Relaxed structures from a DFT study of Si on C's site at the C core of the basal 90° Shockley partial in SiC (P63mc)

They can include metastable forms and reference structures, such as a clean host or a free molecule. Learned potentials proposed many of the starting structures, and made any amorphous part.

The defect in the dipole's cell (C447Si449, charge +1, net moment 1 μB), relaxed in r2SCAN:
896
Lattice="19.5527 -20.1928 -1.5565 17.7566 20.1928 1.5522 0 0 12.3107" pbc="T T T"
C 8.881 -5.495 -0.057
Si 8.886 -2.579 -0.108
C 17.576 -17.964 -0.016
Si 19.365 -17.341 -0.012
C 19.454 -15.448 -0.012
Si 15.938 -14.793 -0.012
Si 21.241 -14.823 -0.013
C 15.97 -12.902 -0.012
C 21.283 -12.922 -0.014
Si 14.206 -12.273 -0.012
Si 19.511 -12.287 -0.012
Si 24.852 -12.309 -0.019
C 14.204 -10.398 -0.012
C 19.521 -10.395 -0.011
C 24.865 -10.399 -0.014
Si 12.43 -9.788 -0.013
Si 17.743 -9.765 -0.011
Si 23.084 -9.756 -0.012
Si 28.433 -9.76 -0.015
C 12.411 -7.91 -0.018
C 17.722 -7.872 -0.01
C 23.077 -7.846 -0.009
C 28.441 -7.832 -0.008
Si 8.88 -7.357 -0.033
Si 14.174 -7.281 -0.011
Si 19.492 -7.241 -0.009
Si 24.858 -7.199 -0.008
Si 30.233 -7.205 -0.017
C 14.132 -5.402 -0.007
C 19.44 -5.351 -0.007
C 24.83 -5.287 -0.003
C 30.258 -5.289 -0.021
Si 10.645 -4.89 -0.019
Si 5.396 -4.823 -0.019
Si 15.882 -4.748 -0.005
Si 21.206 -4.707 -0.009
Si 32.077 -4.689 -0.012
Si 26.619 -4.619 0.031
C 10.649 -3.023 -0.012
C 5.479 -2.931 -0.016
C 15.785 -2.856 0.002
C 21.093 -2.812 -0.011
C 32.159 -2.784 -0.017
Si 14.008 -2.251 0.007
Si 3.773 -2.244 0.01
Si 19.276 -2.198 -0.005
Si 24.646 -2.116 0.012
Si 30.372 -2.107 -0.029
C 13.84 -0.361 0.042
C 19.07 -0.313 -0.002
C 36.003 -0.304 -0.007
C 26.565 -2.684 0.091
C 4.045 -0.351 0.066
Si 5.921 0.237 0.109
Si 12.074 0.254 0.086
Si 27.172 0.539 0.37
C 8.033 -3.08 1.427
Si 9.408 0.293 1.408
Si 25.084 0.535 1.404
C 20.227 -17.98 1.529
Si 22.033 -17.361 1.532
C 22.118 -15.466 1.527
C 16.805 -15.431 1.526
Si 18.582 -14.807 1.525
Si 23.916 -14.849 1.521
C 13.327 -12.879 1.528
C 18.623 -12.911 1.526
C 23.953 -12.939 1.521
Si 16.856 -12.28 1.526
Si 22.177 -12.295 1.525
C 11.549 -10.406 1.527
C 16.86 -10.396 1.527
C 22.191 -10.395 1.527
C 27.539 -10.408 1.524
Si 9.773 -9.808 1.525
Si 15.085 -9.775 1.527
Si 20.409 -9.762 1.528
Si 25.76 -9.754 1.525
C 9.763 -7.94 1.513
C 15.064 -7.89 1.527
C 20.392 -7.862 1.53
C 25.762 -7.833 1.53
Si 11.528 -7.324 1.526
Si 16.827 -7.256 1.529
Si 22.169 -7.226 1.53
Si 27.548 -7.188 1.535
C 6.239 -5.473 1.52
C 11.505 -5.453 1.53
C 16.776 -5.37 1.533
C 22.121 -5.331 1.531
C 27.556 -5.269 1.547
Si 8.008 -4.924 1.488
Si 13.246 -4.784 1.531
Si 18.532 -4.726 1.532
Si 23.895 -4.676 1.534
Si 29.383 -4.656 1.532
C 2.877 -2.875 1.54
C 13.169 -2.89 1.541
C 18.422 -2.833 1.535
C 23.78 -2.782 1.536
C 29.453 -2.759 1.533
Si 6.346 -2.367 1.539
Si 11.402 -2.302 1.545
Si 16.625 -2.216 1.543
Si 21.946 -2.175 1.533
Si 33.11 -2.173 1.526
C 1.336 -0.319 1.547
C 21.702 -0.293 1.531
C 33.354 -0.28 1.499
Si 19.906 0.328 1.541
Si 35.153 0.337 1.522
Si 29.924 0.396 1.524
C 3.351 2.191 1.548
C 8.968 2.151 1.474
C 19.733 2.221 1.542
Si 5.177 2.795 1.545
Si 10.774 2.783 1.532
Si 16.17 2.826 1.548
Si 21.476 2.865 1.54
Si 31.857 2.896 1.543
C 5.249 4.694 1.535
C 10.697 4.672 1.535
C 16.076 4.715 1.543
C 21.401 4.75 1.545
C 31.921 4.782 1.542
Si 7.054 5.312 1.515
Si 12.48 5.326 1.542
Si 17.846 5.357 1.543
Si 28.428 5.46 1.548
C 7.078 7.23 1.528
C 12.448 7.231 1.542
C 17.801 7.251 1.543
C 23.12 7.282 1.547
C 28.427 7.325 1.543
Si 10.657 7.857 1.539
Si 16.016 7.872 1.544
Si 21.343 7.885 1.544
Si 26.652 7.916 1.549
C 10.658 9.772 1.542
C 16.007 9.765 1.544
C 21.327 9.763 1.542
C 26.644 9.779 1.539
Si 14.229 10.403 1.544
Si 19.556 10.393 1.543
Si 24.866 10.38 1.541
C 14.248 12.308 1.547
C 19.566 12.284 1.544
C 24.863 12.25 1.536
Si 16.036 12.929 1.546
Si 21.34 12.892 1.542
C 16.09 14.823 1.548
C 21.38 14.776 1.543
Si 17.883 15.447 1.548
Si 27.661 -2.093 1.607
C 11.186 -0.409 1.601
C 16.42 -0.33 1.564
Si 3.14 0.3 1.563
Si 14.612 0.29 1.593
C 14.397 2.182 1.555
C 30.083 2.29 1.558
C 24.914 2.387 1.551
Si 26.665 2.992 1.602
C 26.667 4.848 1.574
Si 23.151 5.403 1.551
C 17.995 17.344 1.554
Si 16.247 17.994 1.551
C 28.155 -0.239 1.738
C 6.741 -0.534 1.76
C 8.256 -0.546 2.532
Si 8.801 -2.369 2.937
C 8.877 -5.494 3.036
Si 24.687 -2.12 3.044
C 24.417 -0.237 3.001
C 30.817 -0.248 3.014
Si 22.564 0.36 3.049
Si 7.93 2.751 3.005
C 7.951 4.659 3.04
C 17.571 -17.964 3.063
Si 19.361 -17.34 3.066
C 19.451 -15.447 3.065
Si 15.949 -14.78 3.066
Si 21.238 -14.821 3.064
C 15.977 -12.895 3.067
C 21.282 -12.92 3.064
Si 14.209 -12.275 3.068
Si 19.51 -12.287 3.066
Si 24.853 -12.308 3.059
C 14.207 -10.401 3.067
C 19.52 -10.395 3.067
C 24.866 -10.399 3.064
Si 12.432 -9.793 3.065
Si 17.742 -9.766 3.067
Si 23.084 -9.756 3.066
Si 28.432 -9.759 3.066
C 12.417 -7.921 3.06
C 17.721 -7.873 3.068
C 23.077 -7.846 3.068
C 28.441 -7.831 3.074
Si 8.881 -7.354 3.054
Si 14.175 -7.282 3.064
Si 19.491 -7.242 3.069
Si 24.859 -7.2 3.069
Si 30.233 -7.205 3.076
C 14.133 -5.403 3.065
C 19.438 -5.353 3.071
C 24.833 -5.29 3.069
C 30.26 -5.29 3.084
Si 5.394 -4.828 3.069
Si 10.614 -4.835 3.056
Si 15.879 -4.746 3.071
Si 21.203 -4.709 3.07
Si 32.083 -4.697 3.074
Si 26.622 -4.621 3.076
C 5.477 -2.948 3.078
C 10.568 -2.937 3.062
C 15.777 -2.852 3.078
C 21.087 -2.816 3.071
C 32.178 -2.802 3.077
C 26.574 -2.689 3.079
Si 3.767 -2.252 3.08
Si 13.991 -2.246 3.088
Si 19.274 -2.199 3.075
Si 30.409 -2.111 3.069
C 3.961 -0.352 3.105
C 13.726 -0.362 3.143
C 19.062 -0.315 3.075
C 35.991 -0.302 3.071
Si 5.752 0.239 3.142
Si 0.49 0.321 3.087
Si 17.269 0.313 3.089
Si 32.558 0.362 3.05
C 6.065 2.132 3.068
C 11.677 2.125 3.095
C 17.082 2.206 3.083
C 22.36 2.247 3.081
C 32.709 2.256 3.075
C 27.528 2.379 3.148
Si 13.471 2.79 3.094
Si 18.836 2.845 3.08
Si 24.076 2.93 3.101
Si 34.482 2.872 3.074
Si 29.278 3 3.093
C 13.384 4.685 3.082
C 18.747 4.731 3.081
C 24.034 4.802 3.101
C 29.301 4.853 3.083
Si 9.761 5.289 3.071
Si 15.166 5.339 3.084
Si 20.506 5.374 3.083
Si 25.786 5.445 3.107
Si 31.071 5.438 3.081
C 9.759 7.212 3.077
C 15.125 7.241 3.083
C 20.465 7.262 3.083
C 25.771 7.312 3.091
Si 7.978 7.867 3.072
Si 13.337 7.864 3.083
Si 18.686 7.878 3.082
Si 23.995 7.902 3.086
Si 29.312 7.92 3.083
C 13.332 9.768 3.084
C 18.671 9.764 3.082
C 23.982 9.769 3.08
Si 11.553 10.42 3.082
Si 16.897 10.399 3.083
Si 22.207 10.384 3.081
C 11.566 12.343 3.085
C 16.915 12.296 3.084
C 22.209 12.263 3.08
Si 18.694 12.915 3.084
Si 23.98 12.852 3.076
Si 13.363 12.951 3.084
C 18.745 14.805 3.086
C 13.407 14.851 3.085
Si 20.527 15.422 3.085
Si 15.215 15.466 3.086
C 15.321 17.365 3.087
Si 18.899 17.977 3.092
Si 11.86 0.227 3.199
Si 27.876 0.566 3.443
Si 8.309 0.215 4.328
C 8.045 -3.012 4.513
Si 29.968 0.542 4.472
C 8.788 2.082 4.516
C 20.224 -17.979 4.603
Si 22.028 -17.358 4.605
C 22.116 -15.464 4.602
C 16.804 -15.433 4.605
Si 18.582 -14.809 4.606
Si 23.914 -14.847 4.596
C 13.324 -12.887 4.607
C 18.623 -12.912 4.605
C 23.952 -12.938 4.598
Si 16.857 -12.28 4.606
Si 22.176 -12.294 4.602
C 11.551 -10.408 4.604
C 16.86 -10.396 4.607
C 22.191 -10.395 4.605
C 27.539 -10.409 4.601
Si 9.774 -9.812 4.602
Si 15.085 -9.773 4.605
Si 20.409 -9.761 4.605
Si 25.76 -9.753 4.604
C 9.766 -7.948 4.59
C 15.062 -7.888 4.605
C 20.394 -7.86 4.607
C 25.761 -7.831 4.608
Si 11.528 -7.323 4.593
Si 16.826 -7.256 4.607
Si 22.171 -7.223 4.607
Si 27.543 -7.179 4.614
C 6.25 -5.469 4.598
C 11.506 -5.455 4.585
C 16.774 -5.37 4.609
C 22.128 -5.326 4.608
C 27.534 -5.245 4.626
Si 8.012 -4.876 4.567
Si 13.25 -4.797 4.605
Si 18.531 -4.726 4.61
Si 23.906 -4.669 4.607
Si 29.337 -4.605 4.609
C 2.873 -2.87 4.616
C 13.183 -2.915 4.613
C 18.418 -2.834 4.613
C 23.814 -2.767 4.599
C 29.336 -2.631 4.605
Si 11.418 -2.364 4.631
Si 6.358 -2.307 4.611
Si 16.621 -2.216 4.617
Si 21.958 -2.173 4.603
Si 33.121 -2.174 4.607
C 1.342 -0.319 4.633
C 16.422 -0.329 4.625
C 21.705 -0.293 4.579
C 33.354 -0.282 4.605
Si 14.618 0.29 4.643
Si 19.909 0.328 4.601
Si 35.149 0.338 4.613
Si 25.124 0.387 4.6
C 3.359 2.188 4.63
C 14.411 2.183 4.625
C 19.729 2.221 4.616
C 24.962 2.285 4.633
C 30.141 2.392 4.621
Si 10.689 2.689 4.605
Si 5.191 2.787 4.625
Si 16.176 2.828 4.622
Si 21.471 2.866 4.617
Si 31.891 2.938 4.617
C 10.657 4.621 4.613
C 5.253 4.689 4.615
C 16.079 4.716 4.62
C 21.398 4.751 4.621
C 26.665 4.835 4.649
C 31.941 4.811 4.618
Si 7.057 5.307 4.596
Si 12.458 5.3 4.618
Si 17.848 5.358 4.62
Si 23.145 5.416 4.628
Si 28.428 5.449 4.631
C 7.079 7.227 4.609
C 12.437 7.217 4.619
C 17.802 7.252 4.621
C 23.117 7.29 4.625
C 28.428 7.318 4.624
Si 10.655 7.858 4.617
Si 16.017 7.872 4.621
Si 21.341 7.888 4.622
Si 26.653 7.913 4.627
C 10.657 9.773 4.62
C 16.007 9.766 4.621
C 21.326 9.764 4.621
C 26.644 9.775 4.617
Si 14.229 10.406 4.621
Si 19.555 10.394 4.621
Si 24.867 10.379 4.619
C 24.864 12.25 4.614
C 14.248 12.311 4.623
C 19.565 12.284 4.622
Si 16.036 12.93 4.623
Si 21.339 12.891 4.621
C 16.089 14.824 4.624
C 21.377 14.773 4.622
Si 17.882 15.449 4.625
C 17.993 17.347 4.629
Si 16.242 17.994 4.627
Si 27.381 -2.064 4.674
C 6.566 -0.408 4.69
Si 3.155 0.297 4.656
Si 26.671 2.974 4.676
C 11.033 -0.533 4.83
C 26.897 -0.232 4.799
C 9.491 -0.551 5.507
Si 8.969 -2.387 5.979
C 17.576 -17.965 6.14
Si 19.365 -17.342 6.144
C 19.453 -15.449 6.144
Si 15.938 -14.794 6.143
Si 21.24 -14.823 6.143
C 15.97 -12.903 6.144
C 21.283 -12.922 6.142
Si 14.206 -12.273 6.144
Si 19.511 -12.287 6.143
Si 24.851 -12.309 6.137
C 14.205 -10.398 6.143
C 19.521 -10.396 6.144
C 24.865 -10.4 6.142
Si 12.43 -9.788 6.143
Si 17.743 -9.765 6.144
Si 23.084 -9.756 6.144
Si 28.433 -9.76 6.141
C 12.411 -7.912 6.14
C 17.722 -7.872 6.145
C 23.077 -7.846 6.146
C 28.441 -7.832 6.147
Si 8.881 -7.357 6.124
Si 14.173 -7.281 6.145
Si 19.492 -7.241 6.146
Si 24.858 -7.199 6.147
Si 30.233 -7.205 6.139
C 8.886 -5.505 6.099
C 14.13 -5.402 6.148
C 19.44 -5.351 6.147
C 30.258 -5.289 6.135
Si 10.641 -4.886 6.139
Si 5.392 -4.825 6.131
Si 15.878 -4.748 6.149
Si 21.206 -4.707 6.146
Si 32.077 -4.689 6.143
C 10.648 -3.053 6.15
C 5.464 -2.942 6.126
C 21.093 -2.812 6.144
C 32.159 -2.784 6.138
Si 19.277 -2.198 6.148
Si 30.372 -2.107 6.126
C 19.074 -0.312 6.15
C 24.24 -0.262 6.104
C 35.998 -0.304 6.145
C 30.639 -0.215 6.079
Si 22.499 0.35 6.129
Si 32.491 0.372 6.123
C 11.698 2.122 6.142
Si 7.945 2.729 6.095
C 7.955 4.648 6.13
Si 9.761 5.287 6.147
Si 7.978 7.867 6.149
C 24.83 -5.287 6.152
Si 26.619 -4.618 6.187
C 15.779 -2.855 6.156
C 26.565 -2.684 6.247
Si 13.996 -2.252 6.158
Si 3.765 -2.245 6.158
Si 24.647 -2.116 6.168
C 13.798 -0.363 6.181
C 4.016 -0.35 6.212
Si 12.004 0.231 6.221
Si 0.48 0.322 6.159
Si 17.268 0.313 6.161
C 6.088 2.138 6.178
C 17.081 2.205 6.161
C 22.351 2.246 6.152
C 32.697 2.258 6.154
C 27.517 2.355 6.227
Si 13.48 2.799 6.153
Si 18.837 2.843 6.158
Si 24.07 2.934 6.155
Si 29.269 2.948 6.175
Si 34.478 2.869 6.156
C 13.388 4.69 6.156
C 18.748 4.73 6.16
C 24.031 4.803 6.159
C 29.295 4.822 6.169
Si 15.168 5.341 6.157
Si 20.507 5.373 6.161
Si 25.785 5.443 6.181
Si 31.064 5.427 6.159
C 9.759 7.212 6.154
C 15.126 7.241 6.158
C 20.465 7.261 6.161
C 25.771 7.311 6.168
Si 13.337 7.862 6.156
Si 18.686 7.878 6.16
Si 23.995 7.901 6.164
Si 29.312 7.921 6.16
C 13.334 9.766 6.158
C 18.671 9.764 6.16
C 23.983 9.768 6.159
Si 11.555 10.416 6.16
Si 16.897 10.399 6.16
Si 22.209 10.386 6.159
C 11.572 12.331 6.163
C 16.914 12.297 6.162
C 22.213 12.266 6.158
Si 13.366 12.948 6.164
Si 18.693 12.915 6.161
Si 23.986 12.857 6.154
C 13.413 14.847 6.167
C 18.743 14.806 6.163
Si 20.525 15.424 6.162
Si 15.218 15.465 6.165
C 15.327 17.363 6.167
Si 18.896 17.978 6.17
Si 5.873 0.241 6.254
Si 27.173 0.538 6.526
Si 9.412 0.22 7.318
C 8.053 -3.026 7.522
Si 8.019 -4.88 7.614
Si 25.084 0.535 7.559
C 8.98 2.108 7.568
C 20.227 -17.982 7.686
Si 22.033 -17.363 7.689
C 22.118 -15.468 7.684
C 16.806 -15.431 7.681
Si 23.917 -14.852 7.677
Si 18.583 -14.807 7.681
C 13.327 -12.88 7.683
C 18.623 -12.912 7.682
C 23.954 -12.942 7.678
Si 16.856 -12.28 7.682
Si 22.177 -12.296 7.681
C 11.55 -10.407 7.683
C 16.86 -10.396 7.682
C 22.191 -10.396 7.682
C 27.54 -10.411 7.679
Si 9.773 -9.808 7.681
Si 15.086 -9.775 7.682
Si 20.409 -9.762 7.683
Si 25.76 -9.755 7.681
C 9.764 -7.941 7.669
C 15.064 -7.891 7.681
C 20.392 -7.862 7.685
C 25.762 -7.834 7.685
Si 11.529 -7.322 7.684
Si 16.827 -7.256 7.684
Si 22.169 -7.226 7.685
Si 27.548 -7.188 7.69
C 6.248 -5.46 7.67
C 11.506 -5.456 7.689
C 16.776 -5.371 7.686
C 22.121 -5.332 7.687
C 27.556 -5.269 7.702
Si 13.244 -4.784 7.686
Si 18.533 -4.727 7.686
Si 23.895 -4.677 7.689
Si 29.383 -4.656 7.688
C 2.869 -2.878 7.689
C 13.168 -2.891 7.699
C 18.423 -2.834 7.688
C 23.78 -2.782 7.691
C 29.453 -2.759 7.688
Si 6.337 -2.378 7.66
Si 11.398 -2.305 7.68
Si 16.627 -2.216 7.692
Si 21.946 -2.175 7.688
Si 33.11 -2.173 7.681
C 11.158 -0.415 7.747
C 1.317 -0.32 7.698
C 16.424 -0.33 7.702
C 21.702 -0.293 7.686
C 33.354 -0.28 7.655
Si 3.111 0.301 7.705
Si 14.62 0.29 7.719
Si 19.907 0.328 7.695
Si 35.153 0.336 7.677
Si 29.925 0.395 7.679
C 3.344 2.191 7.701
C 14.4 2.182 7.7
C 19.733 2.221 7.697
C 30.083 2.29 7.713
C 24.914 2.387 7.707
Si 5.171 2.798 7.689
Si 10.769 2.768 7.669
Si 16.17 2.827 7.699
Si 21.477 2.865 7.695
Si 31.857 2.895 7.698
C 5.246 4.696 7.691
C 10.695 4.664 7.687
C 16.076 4.716 7.697
C 21.401 4.749 7.701
C 26.667 4.848 7.729
C 31.921 4.782 7.698
Si 7.052 5.312 7.664
Si 12.478 5.322 7.695
Si 17.846 5.357 7.698
Si 23.151 5.403 7.707
Si 28.428 5.459 7.704
C 7.077 7.229 7.685
C 12.447 7.229 7.697
C 17.801 7.251 7.699
C 23.12 7.282 7.703
C 28.427 7.325 7.698
Si 10.657 7.856 7.694
Si 16.016 7.872 7.698
Si 21.343 7.885 7.7
Si 26.652 7.915 7.705
C 10.658 9.772 7.698
C 16.006 9.765 7.699
C 21.327 9.764 7.698
C 26.644 9.777 7.696
Si 14.229 10.403 7.699
Si 19.556 10.393 7.699
Si 24.867 10.38 7.696
C 24.864 12.249 7.692
C 14.248 12.308 7.702
C 19.566 12.284 7.699
Si 16.035 12.928 7.701
Si 21.34 12.892 7.697
C 16.088 14.822 7.703
C 21.377 14.773 7.696
Si 17.881 15.447 7.703
C 17.991 17.343 7.706
Si 16.244 17.994 7.704
Si 27.661 -2.093 7.763
C 6.657 -0.535 7.845
Si 26.665 2.992 7.757
C 28.156 -0.239 7.893
C 8.155 -0.509 8.474
Si 8.782 -2.336 9.06
Si 7.942 2.735 9.11
C 17.572 -17.964 9.22
Si 19.362 -17.341 9.223
C 19.451 -15.448 9.221
Si 15.949 -14.78 9.221
Si 21.238 -14.823 9.22
C 15.977 -12.895 9.222
C 21.282 -12.922 9.219
Si 14.209 -12.275 9.223
Si 19.51 -12.287 9.221
Si 24.854 -12.312 9.214
C 14.207 -10.4 9.222
C 19.521 -10.396 9.222
C 24.867 -10.402 9.22
Si 12.433 -9.792 9.221
Si 17.742 -9.766 9.222
Si 23.085 -9.757 9.221
Si 28.433 -9.76 9.221
C 12.418 -7.92 9.217
C 17.721 -7.873 9.223
C 23.077 -7.847 9.223
C 28.441 -7.832 9.23
Si 8.88 -7.344 9.201
Si 14.177 -7.283 9.219
Si 19.491 -7.242 9.224
Si 24.859 -7.2 9.224
Si 30.233 -7.206 9.231
C 8.874 -5.478 9.176
C 14.137 -5.405 9.219
C 19.438 -5.353 9.226
C 24.833 -5.291 9.225
C 30.26 -5.29 9.239
Si 5.392 -4.829 9.215
Si 10.611 -4.822 9.205
Si 15.882 -4.747 9.225
Si 21.204 -4.709 9.225
Si 32.084 -4.697 9.229
Si 26.622 -4.621 9.231
C 5.471 -2.95 9.217
C 10.56 -2.913 9.214
C 15.786 -2.853 9.23
C 21.087 -2.817 9.226
C 32.178 -2.802 9.233
C 26.573 -2.689 9.234
Si 3.755 -2.26 9.227
Si 14.005 -2.244 9.232
Si 19.274 -2.2 9.229
Si 24.687 -2.12 9.2
Si 30.409 -2.111 9.225
C 3.912 -0.36 9.247
C 19.06 -0.315 9.227
C 35.991 -0.303 9.229
C 24.416 -0.237 9.156
C 30.817 -0.249 9.17
Si 5.673 0.225 9.248
Si 0.488 0.32 9.246
Si 17.268 0.312 9.237
Si 22.562 0.36 9.204
Si 32.559 0.362 9.207
C 6.064 2.117 9.212
C 11.69 2.126 9.233
C 17.08 2.205 9.237
C 22.36 2.246 9.237
C 32.709 2.256 9.231
Si 13.479 2.795 9.241
Si 18.836 2.844 9.234
Si 34.482 2.872 9.23
Si 29.278 3 9.248
C 7.957 4.644 9.186
C 13.388 4.688 9.236
C 18.747 4.731 9.236
C 29.301 4.853 9.238
Si 9.767 5.283 9.221
Si 15.169 5.341 9.238
Si 20.506 5.373 9.238
Si 31.071 5.438 9.237
C 9.76 7.207 9.232
C 15.126 7.241 9.238
C 20.465 7.262 9.238
C 25.771 7.312 9.247
Si 7.979 7.864 9.227
Si 13.337 7.863 9.237
Si 18.686 7.878 9.237
Si 23.995 7.902 9.242
Si 29.312 7.92 9.238
C 13.332 9.768 9.239
C 18.671 9.764 9.237
C 23.983 9.77 9.236
Si 11.553 10.42 9.237
Si 16.897 10.399 9.238
Si 22.209 10.387 9.237
C 11.566 12.343 9.241
C 16.914 12.296 9.239
C 22.213 12.268 9.235
Si 18.693 12.914 9.239
Si 23.985 12.863 9.229
Si 13.363 12.951 9.239
C 18.743 14.804 9.24
C 13.407 14.851 9.24
Si 20.524 15.42 9.236
Si 15.215 15.466 9.242
C 15.321 17.365 9.242
Si 18.892 17.976 9.245
C 13.773 -0.358 9.261
Si 11.943 0.237 9.286
C 27.528 2.379 9.304
Si 24.076 2.93 9.257
C 24.034 4.801 9.257
Si 25.785 5.445 9.263
Si 27.876 0.566 9.598
Si 8.12 0.273 10.169
C 8.023 -3.015 10.649
Si 29.968 0.542 10.627
C 9.765 -7.939 10.742
Si 11.528 -7.319 10.746
C 11.506 -5.443 10.738
Si 8 -4.892 10.703
Si 6.334 -2.313 10.75
C 21.702 -0.293 10.735
C 8.799 2.089 10.669
Si 7.063 5.294 10.75
C 20.227 -17.979 10.76
Si 22.032 -17.36 10.763
C 22.118 -15.466 10.757
C 16.803 -15.433 10.76
Si 23.917 -14.851 10.752
Si 18.582 -14.808 10.761
C 13.323 -12.886 10.762
C 18.622 -12.912 10.76
C 23.954 -12.941 10.752
Si 16.856 -12.28 10.762
Si 22.177 -12.296 10.757
C 11.55 -10.406 10.76
C 16.86 -10.396 10.762
C 22.191 -10.396 10.76
C 27.539 -10.411 10.756
Si 9.773 -9.808 10.755
Si 15.085 -9.773 10.761
Si 20.41 -9.761 10.761
Si 25.76 -9.754 10.759
C 15.063 -7.888 10.76
C 20.394 -7.861 10.762
C 25.761 -7.832 10.763
Si 16.827 -7.256 10.762
Si 22.171 -7.223 10.762
Si 27.543 -7.179 10.769
C 6.242 -5.469 10.752
C 16.775 -5.37 10.765
C 22.128 -5.326 10.764
C 27.534 -5.245 10.781
Si 13.26 -4.798 10.758
Si 18.532 -4.727 10.765
Si 23.906 -4.669 10.762
Si 29.337 -4.605 10.764
C 2.878 -2.871 10.775
C 13.203 -2.92 10.766
C 18.421 -2.834 10.768
C 23.814 -2.767 10.754
C 29.335 -2.631 10.76
Si 11.453 -2.359 10.759
Si 16.626 -2.217 10.772
Si 21.957 -2.173 10.758
Si 33.121 -2.174 10.764
Si 27.381 -2.064 10.829
C 6.508 -0.415 10.789
C 1.344 -0.32 10.795
C 16.43 -0.331 10.778
C 33.355 -0.282 10.762
Si 3.156 0.294 10.82
Si 14.631 0.291 10.791
Si 19.904 0.328 10.757
Si 35.151 0.338 10.771
Si 25.123 0.387 10.756
C 3.366 2.183 10.786
C 14.411 2.184 10.779
C 19.727 2.22 10.772
C 24.961 2.285 10.788
C 30.141 2.392 10.776
Si 10.72 2.69 10.751
Si 5.199 2.776 10.781
Si 16.177 2.828 10.777
Si 21.469 2.865 10.773
Si 31.891 2.938 10.772
Si 26.671 2.974 10.831
C 10.663 4.617 10.767
C 5.258 4.68 10.77
C 16.08 4.716 10.775
C 21.398 4.751 10.777
C 26.665 4.835 10.805
C 31.941 4.811 10.774
Si 12.464 5.301 10.772
Si 17.849 5.358 10.776
Si 23.145 5.416 10.783
Si 28.428 5.449 10.787
C 7.081 7.218 10.762
C 12.439 7.217 10.774
C 17.803 7.252 10.776
C 23.116 7.291 10.78
C 28.427 7.319 10.779
Si 10.655 7.857 10.771
Si 16.018 7.873 10.776
Si 21.341 7.888 10.777
Si 26.653 7.915 10.783
C 10.658 9.772 10.775
C 16.007 9.766 10.776
C 21.326 9.766 10.775
C 26.644 9.777 10.773
Si 14.229 10.406 10.776
Si 19.554 10.394 10.776
Si 24.867 10.382 10.773
C 14.248 12.311 10.778
C 19.565 12.284 10.777
C 24.864 12.255 10.768
Si 16.036 12.93 10.778
Si 21.338 12.891 10.774
C 16.089 14.824 10.78
C 21.376 14.773 10.775
Si 17.882 15.448 10.78
C 17.993 17.347 10.786
Si 16.242 17.994 10.784
C 11.297 -0.498 10.891
C 26.897 -0.232 10.955
Si 9.596 -0.425 11.556
C 30.639 -0.215 12.234
C 24.239 -0.262 12.259
Si 0.487 0.322 12.321
Si 17.262 0.312 12.323
Si 22.497 0.35 12.285
Si 32.491 0.372 12.279
C 6.102 2.13 12.339
C 11.707 2.13 12.308
C 17.078 2.204 12.319
C 22.351 2.246 12.307
C 32.697 2.258 12.31
Si 7.948 2.72 12.272
Si 13.489 2.806 12.313
Si 18.836 2.842 12.315
Si 24.07 2.934 12.31
Si 29.269 2.949 12.331
Si 34.478 2.869 12.312
C 7.962 4.64 12.288
C 13.392 4.694 12.313
C 18.747 4.729 12.315
C 24.031 4.803 12.315
C 29.295 4.822 12.324
Si 9.765 5.285 12.303
Si 15.171 5.344 12.313
Si 20.507 5.372 12.316
Si 25.785 5.443 12.337
Si 31.064 5.427 12.315
C 9.761 7.209 12.308
C 15.128 7.243 12.314
C 20.465 7.261 12.316
C 25.771 7.311 12.323
Si 7.979 7.864 12.304
Si 13.338 7.863 12.312
Si 18.686 7.878 12.316
Si 23.995 7.902 12.319
Si 29.311 7.922 12.315
C 13.334 9.766 12.314
C 18.671 9.764 12.315
C 23.983 9.77 12.313
Si 11.555 10.415 12.315
Si 16.897 10.399 12.316
Si 22.208 10.385 12.314
C 11.572 12.331 12.318
C 16.914 12.297 12.317
C 22.211 12.266 12.313
Si 13.366 12.948 12.319
Si 18.693 12.915 12.316
Si 23.983 12.855 12.308
C 13.413 14.847 12.322
C 18.745 14.806 12.318
Si 20.527 15.424 12.318
Si 15.218 15.465 12.321
C 15.328 17.363 12.323
Si 18.899 17.977 12.329
C 27.517 2.355 12.382
